Computed values

| Formula | Symmetry | System | Functional | Remark | Result |
|---|---|---|---|---|---|
| aqueous cleavage of the Ga-O bond of Ga(OH)2(H2O)-OIn(OH)2(H2O) (a cluster model of an oxide of In, Ga, Zn or Sn, such as IGZO or ITO) by HF2⁻ | - | pathway with the entering group first bound to the metal, at 1 M etchant with 3 more explicit waters | ωB97M-V/SMD//B3LYP-D4 | this method missed its lab check; rough, as its top isn't a saddle; the metal has fewer neighbors than in many solids, so may react far more easily than its film; the metal may hold too few waters; ωB97M-V's barriers on metals are below measured ones; forms with a further bridge, which can be much lower, were left out | ΔG‡(25 °C, largest rise from reactants or any earlier minimum) 37.5 kJ mol⁻¹; log10 of the Eyring rate constant per bond (s⁻¹) at 25 °C and 1 M etchant 6.2 |
| amorphous Ga-Zn-O with Ga:Zn = 1:5 | - | O atom (neighbours Zn at 1.91 Å (which has 4 O), Zn at 1.95 Å (4 O), Zn at 2.00 Å (4 O), Ga at 2.08 Å (5 O)), quenched structure 1, no defects, broadening of 1 eV, energy axis shifted so the ZnO peak matches experiment | r2SCAN with half a core hole | such values missed their lab check; a learned potential made the glass | E_onset (O K-edge, σ = 0.25 Mb) 532.14 eV; centroid energy of the O K-edge absorption spectrum between 528 and 548 eV 538.99 eV; X-ray absorption peak energy Ep (O K edge, 1st of 2 peaks) 535.1 eV; O K-edge absorption peak energy (2nd of 2 peaks) 537.6 eV |
| monoclinic HfO₂ | P2₁/c | Si(Hf)–Si(Hf) center, charge +1, C1 symmetry, local vibrational mode: the 2nd highest of 2, mainly a stretch of O-Si | RPBE at r2SCAN's lattice | its lab check passed, but had no case like this | harmonic vibrational frequency (96-site supercell, single k-point) 849 cm^-1 |
| an intermediate of the gas-phase ligand exchange TaBr5 + BCl3 → TaBr4Cl + BBrCl2 | - | singlet, with both the old and the new bonds | r2SCAN-D4//ωB97X-D3(BJ) | not checked against measurements | relative enthalpy at 298 K (vs. separated reactants) 8.8 kJ mol⁻¹ |
| Si(100)-2×1 slab with one OH on every dimer atom on one side of the row and one H on every dimer atom on the other | - | reaction O-H* + ZrCp(NMe2)3 → O-Zr(C5H5)(NMe2)2* + HNMe2 (first ligand exchange), periodic cell with a 1.18 nm² cross section | transition-state theory on HSE06-D3(BJ)//r2SCAN+rVV10 | r2SCAN+rVV10 missed its lab check on barriers; a barrierless path may exist; the saddle may be that of another motion | lg(k/s⁻¹) from an intermediate at 100 °C 11.8; lg(k/s⁻¹) from an intermediate at 200 °C 12.0; lg(k/s⁻¹) from an intermediate at 300 °C 12.1; lg(k/s⁻¹) from an intermediate at 400 °C 12.2 |
| gas-phase protolysis Pt(CH3)2(cod) + HN(CH3)2 → Pt(N(CH3)2)(CH3)(cod) + CH4 | - | cod: 1,5-cyclooctadiene | ωB97X-D3(BJ) | - | entropy of the singlet transition state relative to the separated reactants at 298 K and 1 bar -192.2 J/(mol K); zero-point energy correction to the activation enthalpy from separated reactants (singlet pathway) -7.2 kJ mol⁻¹ |
| cubic TaC | Fm3̄m | interstitial Ga diffusion | optB86b-vdW on r2SCAN geometries | not checked against measurements | 3D migration barrier 2.69 eV; transition-state solution energy of Ga, highest saddle, vs. elemental bulk Ga 11.44 eV; true interstitial energy above the ground-state configuration on a host lattice site 0.50 eV; diffusion barrier between interstitial sites, excluding paths that rest on a host atom's site 2.20 eV |
| amorphous In-Ga-Zn-O (In:Ga:Zn = 3:1:2) | - | O atom (neighbours Ga at 1.83 Å (which has 4 O), Ga at 1.96 Å (4 O), In at 2.16 Å (4 O); 2.37 Å from the defect) at interstitial H (charge -1; as H on metal; nearest metals Ga at 1.7 Å, In at 1.9 Å, In at 2.3 Å, Zn at 3.2 Å and Ga at 3.5 Å) | LAK on r2SCAN geometries | such values missed their lab check; a learned potential made the glass; usually not the lowest form at this charge | electric quadrupole coupling constant C_Q of the O-17 nucleus 4.28 MHz; electric-field-gradient (EFG) asymmetry η 0.34 |
| wurtzite AlN | P6₃mc | Ge(Al)–V(Al) center, charge -1, spin 1/2, about Cs symmetry, nucleus: N with 3 Al at 1.87 Å, with the most spin | HSE | - | smallest-magnitude principal value of the ¹⁴N hyperfine tensor -8.17 MHz; ¹⁴N HFC principal value Aii (second largest in magnitude) -8.20 MHz; largest-magnitude principal component of the nitrogen-14 hyperfine interaction 101 MHz; core spin-polarisation contribution to the ¹⁴N Fermi contact term -36.2 MHz |
| tetragonal TiTaN₂ | I4₁/amd | interstitial Ag diffusion, atomically ordered alloy | r²SCAN | - | silver Bader net charge in the minimum-energy state -0.62 e; magnetic moment of Ag in the lowest-energy state 0 Bohr magnetons; defect-induced volume change upon relaxation, lowest-energy state 27.9 Å3; d_min(Ag-N) in the lowest-energy configuration 1.98 Å; d_min(Ag-Ta) in the lowest-energy configuration 2.41 Å; d_min(Ag-Ti) in the lowest-energy configuration 2.46 Å |
| diamond-cubic Ge | Fd-3m | W on Ge's site, neutral, 2 unpaired electrons | HSE06 (partly with r2SCAN force constants) + T-matrix | not checked against measurements; leaves out scattering by the defect's spin or reorientation; from a small supercell, whose images affect the defect strongly | lowest frequency of resonant phonon scattering, identified from phase shifts, sharp or broad 1.9 THz |
| amorphous Ga-Zn-O with Ga:Zn = 5:1 | - | O atom (neighbours Ga at 1.81 Å (which has 3 O), Zn at 1.89 Å (4 O), Ga at 2.00 Å (5 O); 2.78 Å from the defect) at an O vacancy holding one H (charge +1; as H on metal; the missing O was bonded to 3 Ga; nearest metals Ga at 1.6 Å, Ga at 2.0 Å, Ga at 3.0 Å, Ga at 3.1 Å and Zn at 3.3 Å) | LAK ΔSCF on r2SCAN geometries | not checked against measurements; a learned potential made the glass; includes a lasting rearrangement of the glass; without the cell's charged background, about 0.2 eV higher per unit of positive charge | O 1s chemical shift in binding energy, referenced to the average of all O sites in the defect-free film -0.58 eV |